Computed values

ordered NiSb0.5P0.5 (Pmma) by r²SCAN+rVV10 → net magnetic moment 0.00 μB per atom
ZnInAlAs2Te (Cm) by r²SCAN+rVV10 → bulk modulus 62 GPa